Computed values

Zn4SSe3 in I-42m, +1% uniaxial strain along [001] / r2SCAN / static k value: 9.3
CoNiS$_{2}$ in P-4m2 / r2SCAN+rVV10 (remark: not the ground state) / volumetric mass density: 4.674 g/cm³ / nearest-neighbor distance averaged over all atoms: 2.201 angstrom / unit-cell edge length a: 3.627 angstrom / unit-cell edge length c: 4.908 angstrom / average nearest-neighbor distance at the 4-coordinate Ni site: 2.201 angstrom
Rh$_{5}$Ti in Cmmm, at 10 GPa / PBEsol (remark: without LO-TO splitting) / highest phonon wavenumber at q = 0 (without LO–TO splitting): 281 1/cm
Pb$_{3}$SeTe$_{2}$ in P-3m1 / r2SCAN (remark: without LO-TO splitting) / highest phonon wavenumber at q = 0 (without LO–TO splitting): 131 1/cm
PtNiV$_{6}$ in Pm-3, on the lattice of Ta6NiPt / r2SCAN / lowest Γ-point phonon frequency excluding acoustic modes (imaginary reported as negative): 66.51 1/cm
In4HgSeTe2 in P2/m, at 1 GPa / r2SCAN (remark: without LO-TO splitting) / highest phonon wavenumber at q = 0 (without LO–TO splitting): 126 1/cm
dizirconium silicide (Zr$_{2}$Si) in I4/mcm, -0.8% biaxial strain in the (001) plane / SCAN / density of states within about 0.2 eV of the Fermi energy: 0.473 states/eV per atom
W$_{4}$La$_{2}$SiGe$_{3}$C$_{2}$ in I4mm, +1.6% uniaxial strain along [110] / PET-MAD-S 1.6 (machine-learned potential) / volume: 16.9 Å³/atom